Calculated properties

crystal	symmetry	case	theory	remark	result
tantalum	No. 229	lanthanum on the tantalum sublattice at the γus configuration for (110) slip by 1/2[1-11]	r2SCAN	not checked against measurements	segregation energy (on the site nearest the fault plane, negative if bound) -0.456 eV; change in the fault energy per 1% of sites (estimated for a dilute random solution) -11.5 mJ/m²
amorphous SiO2 with a surface OH density of 4.1 nm⁻²	-	C atom (in a molecule with no bond to the surface; bonded to 3 H and C) of intact adsorbed EtSH, at a coverage of 0.69/nm²	PBEsol ΔSCF on r²SCAN+rVV10 geometries	not checked against measurements; one small patch, and a learned potential made the glass; the surface is metastable, as it has a lower form	core-level C 1s binding-energy shift (relative to C bonded to 3 H and C in gaseous EtSH) -0.87 eV
the aqueous reaction NH3 + SiBr(SiH3)3 → HBr + Si(NH2)(SiH3)3	-	undissociated molecules at 1 mol/L in pure water, no explicit solvent	ωB97M-V/SMD//B3LYP-D4	checked against only a few measurements	Gibbs energy of reaction at 25 °C 61.5 kJ/mol; electronic energy of reaction 69.1 kJ/mol
Ir substituting for Al at the metastable form of the coincidence interface of IrAl(110) with O-terminated α-quartz SiO2(0001)	-	single antisite per 1.27 nm², domain-matched 10:6 in surface cells, rotated 0°, residual strain of 1.4% and -0.6% in the SiO2	r2SCAN	not checked against measurements; an idealized interface, with no sites tried inside the SiO2; the partner has distorted; the clean interface may be only metastable; the host has moments that may be an artifact; the conductor would break within itself first; the fracture surfaces are metastable; the bare oxygen-rich face may have a lower form	free-surface segregation energy from a substitutional site in bulk IrAl (negative if bound) (antisite atom on the IrAl fracture surface) -2.00 eV